{"formula": "Ir grown on Ir(111) by thermal ALD with alternating CpIr(CO)2 and H2 pulses", "case": "doses: 10 Pa for 2 s then 100 Pa for 10 s, with 5 s purges", "xc": "a mean-field microkinetic model on rev-vdW-DF2 (worse than guessing on published processes)", "remark": "this model missed its lab check; the precursor already loosens a ligand as it lands; the model has no sink for the precursor's carbon, so any that stays limits growth; no growth of Ir, with solid C favoured; that may be false, as this functional puts deposition too far uphill", "net GPC (Ir, 200 °C) [atoms/nm²]": 0.00, "net GPC (Ir, 300 °C) [atoms/nm²]": 0.00}